Crystal, Space group, Case, Theory, Remark, m_e* [m0], experimental value
cubic BaSnO3, Pm-3m, -, MS2, -, 0.18, "BaSnO3 (cubic perovskite, Pm-3m): electron mass 0.19 m_e (film, 1.6e+19 carriers per cm³, n-type, at or below this carrier density)"
trigonal Mg3Cd3S4Se2, P3m1, ε_biax = -1.5% in the (0001) plane, GAM, -, 0.21, -
triclinic C5H9Br4Hg2NO2, P1, cell parameters taken from C5H9Cl4Hg2NO2, rVV10, -, 0.69, -
orthorhombic scandium bismuth oxide (ScBiO4), Cmmm, 2 GPa, PBEsol, doubtful: the gap is so narrow that the bands may be inverted, 0.22, -
orthorhombic NaCaClBr2, Cmcm, -, PBEsol, -, 0.34, -
triclinic Cs2AlGaC4O12, P-1, -, r2SCAN, -, 1.35, -
OF2, Pnma, at 8 GPa, r2SCAN+D3(BJ), doubtful, 1.48, -
rhombohedral cadmium tin chloride (CdSnCl6), R-3, -, r2SCAN, -, 0.51, -
tetragonal magnesium silver tin sulfide (MgAg2SnS4), P-42m, -, HSE06, -, 0.22, -
monoclinic Ba4Zn2PNAs2, Pm, -, BLYP+D3(BJ), doubtful, 0.32, -
RbNiO6I, P312, at 1.5 GPa, LDA, -, 1.97, -
trigonal SnS2O6, P-3m1, -, r2SCAN+D3(BJ), -, 1.56, -
La2Hf2O5Se2, I4/mmm, "+1.5% biaxial strain in the (001) plane, other dimensions held", PBEsol, -, 0.61, -
orthorhombic barium manganese sulfide (Ba2MnS3), Pnma, cell parameters taken from Ba2ZnS3, r2SCAN, -, 1.26, -
cubic potassium lithium gallium fluoride (K2LiGaF6), Fm-3m, 7.5 GPa, HSE06, -, 0.66, -
monoclinic W2MoS4Te2, Cm, -, rev-vdW-DF2, -, 0.64, -